First-principles data

[rVV10] C12H20CoN2O12 in C2/m: lowest q = 0 optical phonon frequency ν_opt (minus sign if imaginary) = -336.0 cm-1
[PET-OMat-S (machine-learned potential)] CdSn2Se3 in Immm: lowest q = 0 optical phonon frequency ν_opt (minus sign if imaginary) = -41.47 cm-1